DFT-PBE run on Nb6SnSb (space group Pm-3) (remark: doubtful: the cell and its end members may not have kept one structure) finished: formation energy referenced to the Pm-3n phases of Nb3Sn and Nb3Sb = -2.885 meV per atom